Simulation summary

rubidium rhodizonate in C2/m, monoclinic by HSE06 → calculated minimum vertical gap between the valence and conduction bands 1.55 eV, calculated band gap with SOC 1.55 eV